Computed values

Within PBEsol, YbCu₂Si₂ [I4/mmm, No. 139] is found to have a phonon-limited resistivity at 300 K of 8.1 μΩ cm.